DFT results

Task: estimate the HSE06 result for a sheet of MoTe2.
Answer: theoretical minimum vertical band gap 1.685 eV

Q: What does HSE06@PBE give for β-PtO2 in Pnnm (+1.2% biaxial strain in the (001) plane)?
A: The theoretical minimum vertical band gap is 1.818 eV.